Computed values

According to binary-encounter-Bethe (BEB) theory on G0W0 levels//ωB97X-D3(BJ), gaseous SF4 (name: sulfur tetrafluoride) (remark: not checked against measurements) has an electron collisional ionisation rate coefficient in a Maxwellian plasma with kT_e = 2 eV of 2.1e-17 m³/s, an electron collisional ionisation rate coefficient in a Maxwellian plasma with kT_e = 3 eV of 3.2e-16 m³/s, an electron collisional ionisation rate coefficient in a Maxwellian plasma with kT_e = 5 eV of 3.6e-15 m³/s and an electron collisional ionisation rate coefficient in a Maxwellian plasma with kT_e = 10 eV of 2.9e-14 m³/s.
At the rev-vdW-DF2 level, WSe₂ [P6₃/mmc] (2H, (0001)[11̄00] shear, all other stress components relaxed) (remark: the same calculation in r2SCAN+rVV10 missed its lab check) shows a theoretical shear strength at the first true-stress peak of 0.50 GPa.
According to PBEsol on HSE06 geometries, Ca on Ga's site next to Ge on Ga's site in wurtzite GaN [P63mc] (charge +1, spin 1/2, about C1 symmetry, nucleus: Ga with 4 N at 1.92 to 1.96 Å, 1.96 Å from the atom with the most spin, the higher in isotropic coupling's size of 2 such) (remark: the isotropic part lacks core polarization) has an A_iso(⁶⁹Ga) of -56.0 MHz and a Ga-69 dipolar hyperfine constant A_dip (A∥ = A_iso + 2A_dip) of 2.34 MHz.
According to RPBE//r²SCAN+rVV10, the etch step *In + *OH + HF(g) → *In-F + H2O(g) (HF turning OH into H2O; once the site has reacted with 1 HF) on adsorbate-free bixbyite In₂O₃(111) (1.78 nm² surface cell) (remark: not checked against measurements) has an adsorption energy E_ads before reaction (negative = exothermic) of -0.61 eV, an E_rxn (non-interacting products minus non-interacting reactants) of -0.25 eV, an adsorbed product complex energy with respect to the isolated reactants of -0.04 eV and an E_des of the gaseous product of -0.21 eV.
According to r2SCAN, an O atom (bonded to 2 In and 1 Ga; 2.77 Å from the defect) at interstitial H (charge -1; as a hydroxyl; nearest metals Ga at 2.3 Å, Ga at 2.6 Å, Zn at 2.6 Å, Ga at 2.7 Å and In at 2.9 Å) in a-In–Ga–Zn–O with cation ratio In:Ga:Zn = 3:2:1 (remark: not checked against measurements; a learned potential made the glass; it may ionize in a larger cell; metals trap two of the electrons, and in HSE06 such forms are almost never as stable as charge +1; without the cell's charged background, about 0.2 eV higher per unit of positive charge; with the core hole its sign may differ) has an O 1s BE shift (initial state only) vs. mean O BE of the defect-free film of 0.45 eV and an O 1s binding energy shift without final-state effects, relative to the same atom in the absence of the defect of 0.10 eV.
According to r²SCAN with HSE06 band edges, a C dopant on an O site (C_O) in Aurivillius-phase Ta₂Bi₂SrO₉ [Cmc2₁] (8b site, 1-fold coordinated by Ta, average neighbour distance 1.89 Å, at the chemical potentials giving the lowest formation energy, μ_C = -0.5 eV and μ_O = -2.25 eV referenced to the elements) (remark: an unsure finite-size correction; a lower state may be missing; not checked against measurements) has a formation energy (charge +6, Fermi level at VBM) of -13.40 eV and a defect formation energy at mid-gap of -2.10 eV.
At the r2SCAN level, La-substituted R3m InGaZnO₄ (Zn-site fraction 6.25%, dopant density 7.7×10²⁰ cm⁻³) (Ga and Zn on separate crystal planes, periodically arranged neutral dopants, cell fixed to the undoped r2SCAN one, spin-orbit interaction omitted) (remark: not checked against measurements) shows a Fermi level relative to the conduction band minimum of the undoped host at the same electron concentration with a jellium background of 1.003 eV.
According to HSE06 on r²SCAN geometries, a Ga atom (bonded to 4 O; 3.58 Å from the defect) at an O vacancy holding one H (charge -1; as H on metal; the missing O was bonded to 1 In, 1 Ga and 1 Zn; nearest metals Ga at 1.5 Å, In at 1.9 Å, Zn at 2.4 Å, Ga at 3.4 Å and Ga at 3.6 Å) in a-In–Ga–Zn–O with cation ratio In:Ga:Zn = 2:1:1 (remark: such values missed their lab check; a learned potential made the glass; it may ionize in a larger cell; metals trap two of the electrons, and in HSE06 such forms are almost never as stable as charge +1; the sign means little, as η is near 1) has a ⁷¹Ga quadrupolar coupling constant C_Q of -9.2 MHz.
According to binary-encounter-Bethe (BEB) theory on Hartree-Fock orbitals with an ωB97M-V threshold, gaseous Ga(O2CH)3 (name: tris(formato)gallium) (remark: not checked against measurements) has an electron-impact total ionization cross section (TICS) at 12 eV of 0.0639 Å² and an electron-impact total ionization cross section (TICS) at 15 eV of 0.834 Å².
According to HSE06, the Ga-Mg pair (Ga_Al–Mg_Al) in theta-Al₂O₃ [C2/m] (charge +1, spin 1, on the Al site with 4 O at a mean 1.77 Å and the Al site with 6 O at a mean 1.93 Å, about C1 symmetry, nucleus: Mg with 6 O at 1.94 to 2.12 Å, part of the defect, 2.12 Å from the atom with the most spin) (remark: the isotropic part lacks core polarization) has a smallest-magnitude principal value of the ²⁵Mg hyperfine tensor of 1.67 MHz, a principal value of A(²⁵Mg) with the second-largest magnitude of 1.87 MHz and a principal value of A(²⁵Mg) with the greatest magnitude of 2.15 MHz.
According to HSE06 on r²SCAN geometries, an O atom (bonded to 2 Ga and 1 Zn at 1.84 to 1.91 Å) in amorphous ternary oxide containing gallium and zinc in a mole ratio of 1 to 2 (quenched sample no. 5, free of defects) (remark: such values missed their lab check; a learned potential made the glass) has a ¹⁷O NMR quadrupolar coupling parameter C_Q of 4.89 MHz.
According to HSE06//r²SCAN+rVV10, the reaction HF(g) → HF(surface, split or whole) on 3.7 HF nm⁻² on initially bare 4H-SiC(112̄0) (1.07 nm² surface cell) (remark: r2SCAN+rVV10 missed its lab check on metals) has an avg. reaction energy, zero to current coverage of -3.87 eV and a mean ΔE_rxn from 0.9 nm⁻² up to this coverage of -3.92 eV.
According to B3LYP-D4/C-PCM, the first intermediate in the aqueous cleavage of the Si-N bond of Si(OH)F2-NHSiH3 (a cluster model of silicon nitride) by two HF (3 further explicit waters, etchant at 1 mol/L, its parts already together, associative path; at this point: adduct) has a r(Si–N_leaving) of 1.768 Å.
According to r²SCAN+rVV10//rev-vdW-DF2, atomic I adsorbed on Al/Cu-terminated θ-CuAl2(101) (remark: the same calculation in rev-vdW-DF2 missed its lab check on binding energies) has an adsorption free energy in the harmonic approximation at 200 °C and 10 Pa of -2.03 eV, an adsorption free energy in the harmonic approximation at 300 °C and 10 Pa of -1.82 eV and an adsorption free energy in the harmonic approximation at 400 °C and 10 Pa of -1.62 eV.
At the r2SCAN level, an N vacancy near the heterointerface of Al₀.₅Ga₀.₅N grown pseudomorphically on GaN(0001) (6.0 Å into the Al0.5Ga0.5N from interface 1, the Ga face, (0001), of GaN against Al0.5Ga0.5N, at a site bonded to 2 Al + 2 Ga, Fermi level at the VBM of GaN, against N2 molecules) (remark: one site in one model; not checked against measurements) shows a defect formation energy in charge state +3 of 2.23 eV, a defect formation energy in charge state +2 of 2.43 eV, a defect formation energy in charge state +1 of 2.50 eV, a defect formation energy in charge state 0 of 5.21 eV and a defect formation energy in charge state -1 of 8.32 eV.
According to HSE06, near-interface N vacancy in Al₂O₃/Al₀.₂₅Ga₀.₇₅N(0001) (3.5 Å into Al₀.₂₅Ga₀.₇₅N from interface 2, N-face Al₀.₂₅Ga₀.₇₅N (0001̄) / Al₂O₃, 4-fold Ga coordination) (remark: one site in one model; a metastable level; not converged with the cell's size; this method missed its lab check; includes rebonding) has a Franck–Condon (vertical) charge transition level, +3 → +2, above the Al₀.₂₅Ga₀.₇₅N valence band edge of 2.24 eV, an E_rel (q: +3 → +2, after the vertical transition) of 1.01 eV, a Franck–Condon (vertical) charge transition level, +2 → +3, above the Al₀.₂₅Ga₀.₇₅N valence band edge of 0.07 eV, an E_rel (q: +2 → +3, after the vertical transition) of 1.16 eV and a configuration coordinate displacement ΔQ for the +3/+2 transition of 4.8 amu^½ Å.
At the rev-vdW-DF2 level, atomic O adsorbed on Ir(111) precovered with 1.9 hfac per nm² (1.61 nm² cell, hfac: hexafluoroacetylacetonate) (remark: this method missed its lab check on clean surfaces) shows a formation energy relative to H₂O(g) and H₂(g) of 0.58 eV.
At the DD-r²SCAN level, the C-vacancy pair (C_O–Vac_O) in beta-Ga₂O₃ (O sites: CN = 3 to Ga, d_avg = 1.91 Å, and CN = 4 to Ga, d_avg = 2.01 Å, M = 0 μB (q = +2), 1 μB (q = +1), metastable at q = +2) (remark: one charge is never the lowest (negative U); such values missed their lab check) shows an energy released on relaxing charge state +2 from the equilibrium geometry of charge state +1 to its own of 0.98 eV, a S (q = +2, from the q = +1 geometry) of 21, an effective phonon energy at charge +2, +2/+1 configuration coordinate of 40 meV, an energy released on relaxing charge state +1 from the equilibrium geometry of charge state +2 to its own of 0.99 eV, a S (q = +1, from the q = +2 geometry) of 21 and an effective phonon energy at charge +1, +2/+1 configuration coordinate of 40 meV.
At the r2SCAN level, an O atom (bonded to 1 In, 1 Ga and 1 Zn; 2.79 Å from the defect) at an O vacancy with one H 4.4 Å away (charge +1; as H on metal; the missing O was bonded to 2 Ga and 1 Zn; the metals nearest to the vacant site are Ga at 1.8 Å, Ga at 2.0 Å, Zn at 2.7 Å, Zn at 2.9 Å and Zn at 3.2 Å) in amorphous InGaZnO4 (cooled at 3 K/ps) (remark: not checked against measurements; a learned potential made the glass; without the cell's charged background, about 0.2 eV higher per unit of positive charge; with the core hole its sign may differ) shows an O 1s BE shift (initial state only) vs. mean O BE of the defect-free film of -0.21 eV and an O 1s binding energy shift without final-state effects, relative to the same atom in the absence of the defect of 0.14 eV.
At the r²SCAN+rVV10 level, Hf₀.₇₅Zr₀.₂₅O₂, tetragonal, S.G. P42/nmc, 6.25% of cation sites occupied by Ti (0 GPa, Hf₂₃Zr₇Ti₂O₆₄ quasirandom supercell, single configuration) shows a cell volume divided by the number of cation sites of 33.13 Å^3.
At the RPBE//rev-vdW-DF2 level, the reaction Rh(acac)(cod)* → Rh(acac)* + cod* on Rh(111) precovered with 4.5 C2H5 per nm² (1.57 nm² cell, acac: acetylacetonate, cod: 1,5-cyclooctadiene) (remark: the clean surface's value is doubtful; it binds differently on the clean surface) shows a transition-state energy relative to that on the clean surface, both referenced to the gas phase of 2.20 eV.
At the HSE06-D3(BJ)//r²SCAN+rVV10 level, the etch reaction PbF2(s) + HNMe2(g) → PbF(NMe2)(g) + HF(g) of solid PbF₂ [Fm-3m] (remark: only r2SCAN+rVV10 has a lab check's verdict) shows an overall reaction energy per removed atom of 3.12 eV.
According to r²SCAN ΔSCF on r²SCAN+rVV10 geometries, a surface Ti atom (bonded to 8 Si, and to Cl of the adsorbate; 0.1 Å above the adsorbate-free surface's top heavy atom; one of 2 alike) beside reacted MoCl5 (split into Cl3Mo (on Si and Ti) and 2 × Cl (on Ti)) on bare C54-TiSi2(001) (coverage 0.64 per nm²) (remark: its lab check passed, but had no case like this; the thin slab distorts; the surface is metastable, as it has a lower form; may be in another magnetic state; other products may be lower) has a Ti 2p3/2 BE shift from the substrate signal of 0.72 eV, an initial-state part of BE(Ti 2p3/2) − BE(substrate Ti 2p3/2) of 1.14 eV and a relaxation contribution to the Ti 2p3/2 chemical shift with respect to the substrate peak of -0.42 eV.
According to r²SCAN-D4//ωB97X-D3(BJ), the HfCl₃ + GeH₃Cl abstraction channel of the gas-phase HfCl₄ + GeH₃ reaction (remark: the same calculation in ωB97M-V missed its lab check on transition metals' reaction enthalpies; strong spin-orbit coupling is left out) has an enthalpy of reaction at 298 K of 96.7 kJ/mol.
At the LAK on r²SCAN geometries level, an O atom (bonded to 1 In, 2 Ga and 1 Zn; to 1 In and 2 Ga without the defect; 3.97 Å from the defect) at an O vacancy holding two H (charge +2; as one H on metal and a hydroxyl; the missing O was bonded to 2 Ga and 1 Zn; nearest metals Ga at 1.7 Å, Zn at 2.1 Å, Ga at 2.9 Å, Ga at 3.1 Å and Zn at 3.3 Å) in amorphous In-Ga-Zn oxide (In:Ga:Zn = 1:2:1) (remark: such values missed their lab check; a learned potential made the glass; includes a lasting rearrangement of the glass) shows a ¹⁷O NMR quadrupolar coupling parameter C_Q of -3.81 MHz.
According to PW6B95-D3(BJ)//ωB97X-D3(BJ), the Ta(CH₃)₃Cl + CH₃Cl abstraction channel of the gas-phase Ta(CH₃)₃Cl₂ + CH₃ reaction (remark: the same calculation in ωB97M-V missed its lab check on transition metals' reaction enthalpies; strong spin-orbit coupling is left out) has an enthalpy of reaction at 298 K of 70.2 kJ/mol.
According to r²SCAN on r²SCAN+rVV10 geometries, hexagonal 2H-MoSe₂ (P63/mmc) with Se sites 2.08% occupied by F (6.7×10²⁰ dopants/cm³) (no SOC, bulk layered, periodic neutral dopants at the undoped r2SCAN+rVV10 lattice constants, m site) (remark: not checked against measurements; another form is close in energy, and other methods may prefer it; other states lie between the host-like edges) has a calculated eigenvalue gap between occupied and empty bands of the doped system on the k-mesh used of 0.613 eV.
At the PBEsol level, W [Pm3̄n] (A15 structure, uniaxial tension along [111], all other stress components relaxed) shows a σ_true (tension, ε = 1%) of 2.73 GPa, a σ_true (tension, ε = 2.5%) of 6.69 GPa, a σ_true (tension, ε = 5%) of 12.8 GPa, a σ_true (tension, ε = 7.5%) of 18.3 GPa, a σ_true (tension, ε = 10%) of 22.9 GPa and a σ_true (tension, ε = 12.5%) of 26.7 GPa.
According to PBEsol on HSE06 geometries, the F-La pair (F_O–La_Zr) in monoclinic ZrO₂ (charge +1, spin 1/2, on the O site with 3 Zr at a mean 2.09 Å, about C1 symmetry, nucleus: O with 3 Zr at 2.15 to 2.25 Å and 1 La at 2.40 Å, 4.48 Å from the atom with the most spin) (remark: a lower, rearranged state exists) has a ¹⁷O hyperfine coupling (A_xx + A_yy + A_zz)/3 of -2.91 MHz, an anisotropic part b of the ¹⁷O hyperfine interaction (A∥ = a_iso + 2b) of -3.99 MHz, a quadrupolar coupling constant χ of oxygen-17 of 0.72 MHz and a local spin population from Voronoi analysis of 0.025 electrons.
According to r²SCAN ΔSCF on r²SCAN+rVV10 geometries, a surface Cu atom (bonded to 9 Cu, and to N of the adsorbate; 0.1 Å above the adsorbate-free surface's top heavy atom) beside intact adsorbed SiH3(NEt2) on clean Cu(111) (surface concentration Γ = 1.14 nm⁻²) (remark: its lab check passed, but had no case like this) has a binding energy of the Cu 2p3/2 photoemission line (zero at the Fermi level, calibrated using one measured line) of 932.60 eV, a Cu 2p3/2 BE shift from the substrate signal of -0.20 eV, an initial-state part of BE(Cu 2p3/2) − BE(substrate Cu 2p3/2) of -0.24 eV and a relaxation contribution to the Cu 2p3/2 chemical shift with respect to the substrate peak of 0.04 eV.
According to ωB97M-V/SMD//B3LYP-D4, the transition state in the aqueous cleavage of the Sn-N bond of SnF3-NHSn(OH)3 (a cluster model of the oxidised surface of a nitride of Sn) by water (3 further explicit waters, in pure water, hydrolysis; at this point: Sn-N breaks) has a Wiberg bond index of the Sn–N bond to the leaving group of 0.06, a charge of the central Sn in Knizia's intrinsic atomic orbital scheme of 2.08 e and an IAO partial charge of the leaving nitrogen atom of -0.99 e.
At the rev-vdW-DF2 with HSE06 band edges level, a Ta interstitial defect (Taᵢ) in cubic Sc₂O₃ [Ia3̄] (each chemical potential set to the energy per atom of the pure element) (remark: a lower state may be missing; an unsure finite-size correction; not checked against measurements) shows a defect formation energy at mid-gap of 3.23 eV and a defect charge state q (E_F at midgap) of 4 e.